Computed values

We ran rVV10 on Hf4Si8Ta3Ti (space group Pmm2) (remark: doubtful: it includes the strain energy of another functional's geometry) and found that its mixing enthalpy with respect to Pmm2 Ta3Ti5Si8 and Pmm2 Ta3Hf5Si8 is 3.558 meV per atom.